Crystal & Case & Functional & Remark & O K-edge XANES peak cross-section (only peak) [Mb] \\
\hline
amorphous InGaZnO4 (cooled at 270 K/ps) & O atom (neighbours Ga at 1.87 Å (which has 4 O), Zn at 2.01 Å (4 O), Zn at 2.08 Å (4 O), In at 2.30 Å (6 O)), defect-free, quenched sample 5, 1 eV broadening, energy scale calibrated to ZnO's measured peak & LAK with a full core hole on r2SCAN geometries & not checked against measurements; a learned potential made the glass & 1.57 \\